Calculated properties

Compound; Case; Theory; Remark; Result
an isolated pair of neutral Fe and Os atoms; lowest electronic state found, relative to the separate atoms; scalar-relativistic PBE0; "not checked against measurements; lacks spin-orbit coupling, which matters here"; "interatomic potential energy U(r) at r = 1.6 Å 3.855 eV; interatomic potential energy U(r) at r = 1.8 Å 0.201 eV; interatomic potential energy U(r) at r = 2 Å -1.347 eV"
isolated system of one neutral helium atom and one neutral palladium atom; zero of energy at infinitely separated atoms, lowest electronic state obtained; scalar-relativistic ωB97M-V; not checked against measurements; "interatomic potential energy U(r) at r = 0.07 Å 10770.0 eV; interatomic potential energy U(r) at r = 0.1 Å 6256.6 eV; interatomic potential energy U(r) at r = 0.125 Å 4314.7 eV; interatomic potential energy U(r) at r = 0.15 Å 3126.5 eV; interatomic potential energy U(r) at r = 0.2 Å 1837.5 eV; interatomic potential energy U(r) at r = 0.25 Å 1193.9 eV"
isolated system of one neutral tin atom and one neutral lanthanum atom; zero of energy at infinitely separated atoms, lowest electronic state obtained; scalar-relativistic CCSD(T); not checked against measurements; "interatomic potential energy U(r) at r = 1 Å 312.7 eV; interatomic potential energy U(r) at r = 1.1 Å 206.6 eV; interatomic potential energy U(r) at r = 1.2 Å 140.4 eV; interatomic potential energy U(r) at r = 1.3 Å 97.32 eV; interatomic potential energy U(r) at r = 1.4 Å 67.99 eV; interatomic potential energy U(r) at r = 1.5 Å 47.36 eV"
isolated system of one neutral chromium atom and one neutral copper atom; zero of energy at infinitely separated atoms, lowest electronic state obtained; scalar-relativistic r²SCAN; not checked against measurements; "interatomic potential energy U(r) at r = 1.2 Å 28.78 eV; interatomic potential energy U(r) at r = 1.3 Å 17.76 eV; interatomic potential energy U(r) at r = 1.4 Å 10.90 eV; interatomic potential energy U(r) at r = 1.5 Å 6.502 eV; interatomic potential energy U(r) at r = 1.6 Å 3.626 eV; interatomic potential energy U(r) at r = 1.8 Å 0.453 eV"
isolated system of one neutral zirconium atom and one neutral molybdenum atom; zero of energy at infinitely separated atoms, lowest electronic state obtained; scalar-relativistic CCSD(T); "not checked against measurements; less sure, as one determinant describes the pair poorly"; interatomic potential energy U(r) at r = 1.8 Å -1.145 eV
isolated system of one neutral phosphorus atom and one neutral strontium atom; zero of energy at infinitely separated atoms, lowest electronic state obtained; scalar-relativistic r²SCAN; not checked against measurements; "interatomic potential energy U(r) at r = 0.5 Å 1145.0 eV; interatomic potential energy U(r) at r = 0.6 Å 645.6 eV; interatomic potential energy U(r) at r = 0.7 Å 397.0 eV; interatomic potential energy U(r) at r = 0.8 Å 261.7 eV; interatomic potential energy U(r) at r = 0.9 Å 177.2 eV; interatomic potential energy U(r) at r = 1 Å 119.2 eV"
isolated system of one neutral iodine atom and one neutral hafnium atom; zero of energy at infinitely separated atoms, lowest electronic state obtained; scalar-relativistic ωB97M-V; "not checked against measurements; lacks spin-orbit coupling, which matters here"; "interatomic potential energy U(r) at r = 1.8 Å 10.71 eV; interatomic potential energy U(r) at r = 2 Å 2.558 eV; interatomic potential energy U(r) at r = 2.2 Å -1.297 eV; interatomic potential energy U(r) at r = 2.4 Å -2.956 eV"
an isolated pair of neutral H and Cs atoms; lowest electronic state found, relative to the separate atoms; scalar-relativistic CCSD(T); not checked against measurements; "interatomic potential energy U(r) at r = 0.25 Å 736.6 eV; interatomic potential energy U(r) at r = 0.35 Å 348.9 eV; interatomic potential energy U(r) at r = 0.4 Å 254.0 eV; interatomic potential energy U(r) at r = 0.45 Å 190.5 eV; interatomic potential energy U(r) at r = 0.5 Å 146.7 eV; interatomic potential energy U(r) at r = 0.6 Å 91.15 eV"
an isolated pair of neutral Au and Tl atoms; lowest electronic state found, relative to the separate atoms; scalar-relativistic ωB97M-V; "not checked against measurements; lacks spin-orbit coupling, which matters here"; "interatomic potential energy U(r) at r = 1.2 Å 164.5 eV; interatomic potential energy U(r) at r = 1.3 Å 108.0 eV; interatomic potential energy U(r) at r = 1.4 Å 71.31 eV; interatomic potential energy U(r) at r = 1.5 Å 46.29 eV; interatomic potential energy U(r) at r = 1.6 Å 29.45 eV; interatomic potential energy U(r) at r = 1.8 Å 10.67 eV"
isolated system of one neutral germanium atom and one neutral krypton atom; zero of energy at infinitely separated atoms, lowest electronic state obtained; scalar-relativistic Hartree-Fock; not checked against measurements; "interatomic potential energy U(r) at r = 1.2 Å 65.44 eV; interatomic potential energy U(r) at r = 1.3 Å 45.11 eV; interatomic potential energy U(r) at r = 1.4 Å 31.18 eV; interatomic potential energy U(r) at r = 1.5 Å 21.63 eV; interatomic potential energy U(r) at r = 1.6 Å 15.07 eV; interatomic potential energy U(r) at r = 1.8 Å 7.451 eV"
an isolated pair of neutral Br and Pd atoms; lowest electronic state found, relative to the separate atoms; scalar-relativistic MP2; not checked against measurements; "interatomic potential energy U(r) at r = 1.8 Å 1.537 eV; interatomic potential energy U(r) at r = 2 Å -1.116 eV; interatomic potential energy U(r) at r = 2.2 Å -1.995 eV"
isolated system of one neutral calcium atom and one neutral cobalt atom; zero of energy at infinitely separated atoms, lowest electronic state obtained; scalar-relativistic PBE0; not checked against measurements; "interatomic potential energy U(r) at r = 0.5 Å 1018.6 eV; interatomic potential energy U(r) at r = 0.6 Å 534.6 eV; interatomic potential energy U(r) at r = 0.7 Å 287.6 eV; interatomic potential energy U(r) at r = 0.8 Å 162.9 eV; interatomic potential energy U(r) at r = 0.9 Å 96.44 eV; interatomic potential energy U(r) at r = 1 Å 58.46 eV"
isolated system of one neutral silicon atom and one neutral platinum atom; zero of energy at infinitely separated atoms, lowest electronic state obtained; scalar-relativistic MP2; "not checked against measurements; lacks spin-orbit coupling, which matters here"; "interatomic potential energy U(r) at r = 0.9 Å 195.8 eV; interatomic potential energy U(r) at r = 1 Å 120.8 eV; interatomic potential energy U(r) at r = 1.1 Å 73.64 eV; interatomic potential energy U(r) at r = 1.2 Å 43.91 eV; interatomic potential energy U(r) at r = 1.3 Å 24.89 eV; interatomic potential energy U(r) at r = 1.4 Å 12.76 eV"
an isolated pair of neutral K and Re atoms; lowest electronic state found, relative to the separate atoms; scalar-relativistic LDA; not checked against measurements; "interatomic potential energy U(r) at r = 0.3 Å 8163.7 eV; interatomic potential energy U(r) at r = 0.35 Å 5454.2 eV; interatomic potential energy U(r) at r = 0.4 Å 3753.4 eV; interatomic potential energy U(r) at r = 0.45 Å 2632.3 eV; interatomic potential energy U(r) at r = 0.5 Å 1889.3 eV; interatomic potential energy U(r) at r = 0.6 Å 1042.8 eV"
an isolated pair of neutral He and Kr atoms; lowest electronic state found, relative to the separate atoms; scalar-relativistic LDA; the same calculation in r2SCAN missed its lab check on noble gases' repulsion below 80 eV; "interatomic potential energy U(r) at r = 2.2 Å 0.322 eV; interatomic potential energy U(r) at r = 2.4 Å 0.119 eV; interatomic potential energy U(r) at r = 2.6 Å 0.031 eV; interatomic potential energy U(r) at r = 2.8 Å -0.003 eV; interatomic potential energy U(r) at r = 3 Å -0.013 eV"
an isolated pair of neutral Sc and Re atoms; lowest electronic state found, relative to the separate atoms; scalar-relativistic r²SCAN; not checked against measurements; "interatomic potential energy U(r) at r = 0.3 Å 8893.4 eV; interatomic potential energy U(r) at r = 0.35 Å 5941.5 eV; interatomic potential energy U(r) at r = 0.4 Å 4070.2 eV; interatomic potential energy U(r) at r = 0.45 Å 2846.7 eV; interatomic potential energy U(r) at r = 0.5 Å 2041.5 eV; interatomic potential energy U(r) at r = 0.6 Å 1120.4 eV"
isolated system of one neutral bromine atom and one neutral thallium atom; zero of energy at infinitely separated atoms, lowest electronic state obtained; scalar-relativistic ωB97M-V; not checked against measurements; "interatomic potential energy U(r) at r = 0.35 Å 9701.2 eV; interatomic potential energy U(r) at r = 0.4 Å 6703.4 eV; interatomic potential energy U(r) at r = 0.45 Å 4730.0 eV; interatomic potential energy U(r) at r = 0.5 Å 3367.5 eV; interatomic potential energy U(r) at r = 0.6 Å 1808.8 eV; interatomic potential energy U(r) at r = 0.7 Å 1052.8 eV"
isolated system of one neutral oxygen atom and one neutral iodine atom; zero of energy at infinitely separated atoms, lowest electronic state obtained; scalar-relativistic MP2; not checked against measurements; "interatomic potential energy U(r) at r = 0.2 Å 7808.9 eV; interatomic potential energy U(r) at r = 0.25 Å 4813.6 eV; interatomic potential energy U(r) at r = 0.3 Å 3172.3 eV; interatomic potential energy U(r) at r = 0.35 Å 2211.7 eV; interatomic potential energy U(r) at r = 0.4 Å 1594.7 eV; interatomic potential energy U(r) at r = 0.45 Å 1163.8 eV"
isolated system of one neutral lutetium atom and one neutral osmium atom; zero of energy at infinitely separated atoms, lowest electronic state obtained; scalar-relativistic ωB97M-V; not checked against measurements; "interatomic potential energy U(r) at r = 0.45 Å 7152.8 eV; interatomic potential energy U(r) at r = 0.5 Å 5027.1 eV; interatomic potential energy U(r) at r = 0.6 Å 2548.0 eV; interatomic potential energy U(r) at r = 0.7 Å 1366.9 eV; interatomic potential energy U(r) at r = 0.8 Å 768.6 eV; interatomic potential energy U(r) at r = 0.9 Å 442.9 eV"
isolated system of one neutral barium atom and one neutral rhenium atom; zero of energy at infinitely separated atoms, lowest electronic state obtained; scalar-relativistic ωB97M-V; "not checked against measurements; lacks spin-orbit coupling, which matters here"; "interatomic potential energy U(r) at r = 1.2 Å 132.5 eV; interatomic potential energy U(r) at r = 1.3 Å 85.57 eV; interatomic potential energy U(r) at r = 1.4 Å 55.02 eV; interatomic potential energy U(r) at r = 1.5 Å 34.87 eV; interatomic potential energy U(r) at r = 1.6 Å 21.79 eV; interatomic potential energy U(r) at r = 1.8 Å 8.027 eV"
isolated system of one neutral boron atom and one neutral cesium atom; zero of energy at infinitely separated atoms, lowest electronic state obtained; scalar-relativistic PBE0; not checked against measurements; "interatomic potential energy U(r) at r = 1.2 Å 30.21 eV; interatomic potential energy U(r) at r = 1.3 Å 20.08 eV; interatomic potential energy U(r) at r = 1.4 Å 13.35 eV; interatomic potential energy U(r) at r = 1.5 Å 8.879 eV; interatomic potential energy U(r) at r = 1.6 Å 5.865 eV; interatomic potential energy U(r) at r = 1.8 Å 2.327 eV"
isolated system of one neutral zirconium atom and one neutral platinum atom; zero of energy at infinitely separated atoms, lowest electronic state obtained; scalar-relativistic r²SCAN; "not checked against measurements; r2SCAN's free Zr atom has a configuration that isn't the lowest in CCSD(T); lacks spin-orbit coupling, which matters here"; "interatomic potential energy U(r) at r = 1.8 Å -1.175 eV; interatomic potential energy U(r) at r = 2 Å -4.584 eV"
isolated system of one neutral sodium atom and one neutral tantalum atom; zero of energy at infinitely separated atoms, lowest electronic state obtained; scalar-relativistic Hartree-Fock; not checked against measurements; "interatomic potential energy U(r) at r = 0.6 Å 637.6 eV; interatomic potential energy U(r) at r = 0.7 Å 365.4 eV; interatomic potential energy U(r) at r = 0.8 Å 222.8 eV"
an isolated pair of neutral Ti and Nb atoms; lowest electronic state found, relative to the separate atoms; scalar-relativistic CCSD(T); not checked against measurements; "interatomic potential energy U(r) at r = 1.5 Å 4.705 eV; interatomic potential energy U(r) at r = 1.6 Å 1.173 eV"
an isolated pair of neutral Fe and Ba atoms; lowest electronic state found, relative to the separate atoms; scalar-relativistic Hartree-Fock; not checked against measurements; "interatomic potential energy U(r) at r = 1.3 Å 45.24 eV; interatomic potential energy U(r) at r = 1.4 Å 31.11 eV; interatomic potential energy U(r) at r = 1.5 Å 22.15 eV; interatomic potential energy U(r) at r = 1.6 Å 16.45 eV; interatomic potential energy U(r) at r = 1.8 Å 9.687 eV; interatomic potential energy U(r) at r = 2 Å 6.088 eV"
isolated system of one neutral barium atom and one neutral osmium atom; zero of energy at infinitely separated atoms, lowest electronic state obtained; scalar-relativistic PBE0; "not checked against measurements; lacks spin-orbit coupling, which matters here"; "interatomic potential energy U(r) at r = 1.2 Å 127.0 eV; interatomic potential energy U(r) at r = 1.3 Å 78.99 eV; interatomic potential energy U(r) at r = 1.4 Å 48.56 eV; interatomic potential energy U(r) at r = 1.5 Å 29.13 eV; interatomic potential energy U(r) at r = 1.6 Å 16.71 eV; interatomic potential energy U(r) at r = 1.8 Å 4.064 eV"
isolated system of one neutral palladium atom and one neutral bismuth atom; zero of energy at infinitely separated atoms, lowest electronic state obtained; scalar-relativistic PBE0; "not checked against measurements; lacks spin-orbit coupling, which matters here"; "interatomic potential energy U(r) at r = 1.2 Å 137.7 eV; interatomic potential energy U(r) at r = 1.3 Å 89.00 eV; interatomic potential energy U(r) at r = 1.4 Å 56.89 eV; interatomic potential energy U(r) at r = 1.5 Å 36.08 eV; interatomic potential energy U(r) at r = 1.6 Å 22.54 eV; interatomic potential energy U(r) at r = 1.8 Å 7.866 eV"
isolated system of one neutral sulfur atom and one neutral antimony atom; zero of energy at infinitely separated atoms, lowest electronic state obtained; scalar-relativistic LDA; not checked against measurements; "interatomic potential energy U(r) at r = 0.25 Å 8576.3 eV; interatomic potential energy U(r) at r = 0.3 Å 5723.8 eV; interatomic potential energy U(r) at r = 0.35 Å 3923.5 eV; interatomic potential energy U(r) at r = 0.4 Å 2751.2 eV; interatomic potential energy U(r) at r = 0.45 Å 1990.8 eV; interatomic potential energy U(r) at r = 0.5 Å 1482.6 eV"
isolated system of one neutral aluminum atom and one neutral mercury atom; zero of energy at infinitely separated atoms, lowest electronic state obtained; scalar-relativistic PBE0; not checked against measurements; "interatomic potential energy U(r) at r = 1.2 Å 54.54 eV; interatomic potential energy U(r) at r = 1.3 Å 36.04 eV; interatomic potential energy U(r) at r = 1.4 Å 24.00 eV; interatomic potential energy U(r) at r = 1.5 Å 16.05 eV; interatomic potential energy U(r) at r = 1.6 Å 10.72 eV; interatomic potential energy U(r) at r = 1.8 Å 4.618 eV"
isolated system of one neutral hafnium atom and one neutral platinum atom; zero of energy at infinitely separated atoms, lowest electronic state obtained; scalar-relativistic ωB97M-V; not checked against measurements; interatomic potential energy U(r) at r = 1 Å 282.6 eV
an isolated pair of neutral Sc and As atoms; lowest electronic state found, relative to the separate atoms; scalar-relativistic CCSD(T); not checked against measurements; "interatomic potential energy U(r) at r = 0.25 Å 7595.9 eV; interatomic potential energy U(r) at r = 0.3 Å 4933.0 eV; interatomic potential energy U(r) at r = 0.35 Å 3392.4 eV; interatomic potential energy U(r) at r = 0.4 Å 2434.0 eV; interatomic potential energy U(r) at r = 0.45 Å 1725.2 eV; interatomic potential energy U(r) at r = 0.5 Å 1231.6 eV"
isolated system of one neutral chlorine atom and one neutral selenium atom; zero of energy at infinitely separated atoms, lowest electronic state obtained; scalar-relativistic Hartree-Fock; not checked against measurements; "interatomic potential energy U(r) at r = 1.8 Å 0.600 eV; interatomic potential energy U(r) at r = 2 Å -0.932 eV"